Simulation summary

Q: What does r²SCAN+rVV10 give for MoO2Cl2 adsorbed on a full inhibitor layer of butylamine (bound by BuNH2 + OH* → C4H10N* + H2O; 3.6 per nm²), less one molecule per cell, on a-Al2O3 slab with 7.2 surface OH per nm² (1.11 nm² cell) (remark: one patch of a glass that a learned potential made; the slab has a lower form)?
A: The d(Mo_ads–O_surf), shortest is 2.17 Å, the d(O_ads–Al_surf), shortest is 1.99 Å, the height of the precursor Mo atom above the topmost heavy atom of the undisturbed layer is -2.4 Å and the adsorbate net charge from Bader analysis is -0.24 e.